Calculated properties

DFT (r2SCAN) run on CaLaSe2 (P4/mmm) finished: calculated band gap = 0.00 eV